DFT results

adsorbate-free Pt (111) facet, adsorbed atomic F, adsorption density 0.94 nm⁻² / r²SCAN on r²SCAN+rVV10 geometries / WF after adsorption 6.20 eV
non-crystalline In–Ga–Zn oxide with [In]:[Ga]:[Zn] = 2:3:1, O atom (bonded to 1 In, 1 Ga and 1 Zn; to 1 In, 1 Ga and 2 Zn without the defect; 2.85 Å from the defect) at an O vacancy holding one H (charge +1; as H on metal; the missing O was bonded to 2 In and 2 Ga; nearest metals Ga at 1.9 Å, In at 2.3 Å, Ga at 2.5 Å, In at 2.8 Å and Ga at 3.6 Å) / HSE06 on r²SCAN geometries (remark: such values missed their lab check; a learned potential made the glass) / C_Q (e²qQ/h) of ¹⁷O 5.41 MHz
cubic Ga7AlAs8 (F-43m), gold replacing gallium (Au(Ga)), alloy with ordered site occupancy, 4a crystallographic site with 4 adjacent arsenic atoms, 2.46 Å away on average / HSE06 (remark: may be too deep) / ZPL for capture of a valence-band hole (initial charge state -2) 0.89 eV / relaxation energy E_rel (hole capture, initial charge -2) 0.11 eV / mean phonon energy of the q → q + 1 hole-capture transition with q = -2 23 meV / lower bound on the Huang–Rhys factor S for hole capture in charge state -2 4.8 / classical activation barrier to radiationless hole capture at a centre of charge -2 1.36 eV / luminescence peak if a centre of charge -2 captures a hole radiatively 0.78 eV
a single Ni adatom at an A step (with a square microfacet) of Ti(0001) / PBEsol / distance to the nearest Ti atom at the step's foot 2.35 Å / absolute value of the Hirshfeld magnetic moment at the step's foot 0.00 Bohr magnetons
Ga2O3 (amorphous), Ga atom (bonded to 4 O; 3.56 Å from the defect) at an O vacancy holding two H (charge +2; as one H on metal and a hydroxyl; the missing O was bonded to 3 Ga; nearest metals Ga at 1.8 Å, Ga at 1.9 Å, Ga at 2.3 Å, Ga at 3.0 Å and Ga at 3.7 Å) / r2SCAN (remark: not checked against measurements; a learned potential made the glass; without the cell's charged background, about 0.2 eV higher per unit of positive charge; with the core hole its sign may differ) / Ga 1s BE shift (initial state only) vs. mean Ga BE of the defect-free film -0.06 eV / initial-state Ga 1s core-level binding energy shift relative to the same atom in the defect-free structure 0.08 eV
gas-phase reaction HN(CH3)2 + SiCl(OSiH3)3 → HCl + Si(OSiH3)3(N(CH3)2), second reactant: a molecular model of a chloride; surface modeled: silica / ωB97X-D3(BJ) / ΔS of reaction at 1 bar and 298 K -26.1 J/(mol K)
amorphous phase of As2Se3, reaction Se-Se + H2O → Se-OH + H-Se of one molecule with one Se-Se bond, at one 2.37 Å bond picked as typical, with the attacked Se bonded to 1 Se and 1 As, and the leaving Se to 1 Se and 1 As at an angle of 101° to the bond, in the product / r²SCAN+rVV10 (remark: a learned potential made the glass) / distance between the attacked and leaving Se atoms 3.20 Å / distance of the molecule's oxygen atom from the attacked selenium atom 1.83 Å / r(O_mol···H_transferred) 4.67 Å / distance of the transferred hydrogen atom from the leaving selenium atom 1.49 Å
GaAs(110) slab, initially bare, with Cl surface coverage of 17.7 atoms per square nanometre, 1.35 nm² surface cell / r²SCAN+rVV10 (remark: a rebuilt layer, which a real surface needn't reach) / mean Bader charge of lifted surface Ga bonded to 4 Cl from the added atoms, before modification 0.69 e / mean Bader charge after the modification, lifted surface Ga bonded to 4 Cl of the added atoms 1.65 e
α-cristobalite SiO2(101) surface with 4.9 single silanol groups per nm², band of the rock of CH3 bonded to N (mixed with the antisymmetric N-C stretch of CH3 bonded to N; the 3rd highest in wavenumber of 3 such; 6 modes per cell) at the reacting site after the step La-O-H* + Hf(NMe2)4 → La-O-Hf(NMe2)3* + HNMe2 (earlier: LaCp3 binds at O-H and loses Cp as CpH, then H2O replaces the grafted group's Cp with OH, releasing CpH (twice)), cell area 1.6 nm² / rev-vdW-DF2 (remark: such values missed their lab check in r2SCAN+rVV10; other bonds also changed, which the equation doesn't show; the product may have lower forms) / harmonic band position averaged over modes with intensities as weights 1048 cm^-1
SiH2Cl adsorbed on the Br-precovered (6.5 nm⁻²), Si-terminated (112) surface of tetragonal MoSi2, surface cell area 1.24 nm² / rev-vdW-DF2 (remark: this method missed its lab check on clean surfaces; the surface itself rearranges; the layer rearranges into a higher form than its reference, and a lower one may exist; the layer has a lower arrangement that the search missed) / energy of formation from SiH4(g), HCl(g) and H2(g) -0.84 eV
wurtzite AlN (P63mc), C on Al's site, charge 0, Cs symmetry / r2SCAN / interatomic distance d_C–N from the defect C, averaged over 3 adjacent N atoms 1.496 Å / net μ_spin 1 Bohr magnetons
monoclinic HfO2 (P21/c), C on O's site next to La on Hf's site, on the O site with 4 Hf neighbours at a mean 2.20 Å, net spin 1 μB at charge -2 and 0 μB at charge -3, in a metastable form at charge -3 / r2SCAN (remark: the pair isn't bound at some charges; the host also self-traps holes; such values missed their lab check) / PL FWHM (0 K, hole capture, initial charge -3) 0.47 eV
otherwise clean GaP(001)-2×4 with mixed dimers, reaction C2H5* + H* → C2H6(g) (recombinative desorption) at the two atoms of one dimer (Ga-C2H5 and P-H), 2.36 nm² supercell / r²SCAN+rVV10 (remark: not checked against measurements; the surface rearranged as it relaxed) / energy of reaction including desorption of the gaseous product 0.20 eV / reaction energy to the bound products, pre-desorption -0.01 eV / volatile by-product desorption energy 0.21 eV
cubic AlSb, argon interstitial (Ar(i)), each chemical potential set to the energy per atom of the pure element / rev-vdW-DF2 with HSE06 band edges (remark: a lower state may be missing; not checked against measurements) / formation energy (E_F = E_g/2) 2.87 eV / most stable charge state with the Fermi level at midgap 0.00 e
GaN(0001), with NH2 on three in four of the top Ga atoms and NH3 on the rest, surface N atom (bonded to 3 H and Ga; donating 2 H bonds to N, donating an H bond to O; 0.1 Å below the adsorbate-free surface's top heavy atom) beside reacted acetic acid (split into C2H3O2 (with no bond to the surface) and H (on N)), coverage 0.95 per nm² / PBEsol ΔSCF on r²SCAN+rVV10 geometries (remark: its lab check passed, but had no case like this; the slab has an unscreened polarization field; the slab's own field lowers the top's lines by roughly 0.2 eV against the substrate's; other products may be lower) / N 1s binding energy (referenced to the vacuum level of the adsorbate-free surface, calibrated to one measured line) 403.31 eV / N 1s BE shift from the substrate signal 2.16 eV
aqueous cleavage of the Si-O bond of Si(CH3)3-OSi(OH)3 (a cluster model of a silylated oxide or low-k film) by H3PO4 with H3O⁺, 3 extra explicit H2O, [preassociated etchant] = 1 M, direct route, no adduct / ωB97M-V/SMD//B3LYP-D4 (remark: this method missed its lab check) / gas-phase electronic contribution to the activation free energy at 25 °C -14.4 kJ mol⁻¹ / implicit solvation term in ΔG‡ (25 °C) 37.4 kJ mol⁻¹ / ZPE contribution to ΔG‡ at 25 °C 16.2 kJ mol⁻¹ / thermal enthalpy contribution to the Gibbs free energy of activation at 25 °C -1.8 kJ mol⁻¹